SrCaO2 (space group P4/mmm), at 4 GPa; PET-OMAD-S (machine-learned potential) (remark: without LO-TO splitting); maximum zone-center phonon frequency (no LO-TO splitting): 386 1/cm
Si4Ti3V (space group Pmmm, orthorhombic); PET-OMat-S (machine-learned potential) (remark: without LO-TO splitting); maximum zone-center phonon frequency (no LO-TO splitting): 398 1/cm
InLuSe2 (space group R3m, rhombohedral), +0.5% biaxial strain in the (0001) plane; HISS (remark: without LO-TO splitting); maximum zone-center phonon frequency (no LO-TO splitting): 170 1/cm
SrPtCuZn (space group R3m); GGA-PBEsol (remark: without LO-TO splitting); maximum zone-center phonon frequency (no LO-TO splitting): 227 1/cm
Pd5Pt (space group P4/mmm); PET-OMAD-S (machine-learned potential) (remark: without LO-TO splitting); maximum zone-center phonon frequency (no LO-TO splitting): 226 1/cm
Au4Pt (space group I4/m, tetragonal), +1.5% biaxial strain in the (100) plane; EAM (force field) (remark: without LO-TO splitting); maximum zone-center phonon frequency (no LO-TO splitting): 128 1/cm
AgHf2Pd (space group Fm-3m, cubic); MACE-MPA-0 (machine-learned potential) (remark: without LO-TO splitting); maximum zone-center phonon frequency (no LO-TO splitting): 113 1/cm
Br2CaCl4SbTl (space group C2, monoclinic), -3% uniaxial strain along [001]; r²SCAN (remark: without LO-TO splitting); maximum zone-center phonon frequency (no LO-TO splitting): 238 1/cm
As3In7P2Sb2 (space group R3m, rhombohedral), -0.75% uniaxial strain along [1-100]; r²SCAN (remark: without LO-TO splitting); maximum zone-center phonon frequency (no LO-TO splitting): 315 1/cm
AuCuSi (space group F-43m, cubic); LDA (remark: without LO-TO splitting); maximum zone-center phonon frequency (no LO-TO splitting): 300 1/cm
MoRu7 (space group P-6m2, hexagonal); GGA-PBEsol (remark: without LO-TO splitting); maximum zone-center phonon frequency (no LO-TO splitting): 261 1/cm
InGaBAlP4 (space group Pm), -3.6% uniaxial strain along [001], other dimensions held; GGA-PBEsol (remark: without LO-TO splitting); maximum zone-center phonon frequency (no LO-TO splitting): 671 1/cm
Pb4SnSe3Te2 (space group R3m); HSE (remark: without LO-TO splitting); maximum zone-center phonon frequency (no LO-TO splitting): 149 1/cm
open-framework elemental silicon (Si24) (space group Cmcm, orthorhombic), +1.12% shear strain between [010] and [001]; spline MEAM (force field) (remark: without LO-TO splitting); maximum zone-center phonon frequency (no LO-TO splitting): 613 1/cm [measured: unstrained Si (Fd-3m): highest zone-centre phonon 520 cm⁻¹ (Raman scattering)]
CaLaRu2Sn2 (space group P4mm, tetragonal), +3% biaxial strain in the (001) plane; r²SCAN (remark: without LO-TO splitting); maximum zone-center phonon frequency (no LO-TO splitting): 192 1/cm
Al6AsP5 (space group P-4m2, tetragonal); r²SCAN (remark: without LO-TO splitting); maximum zone-center phonon frequency (no LO-TO splitting): 484 1/cm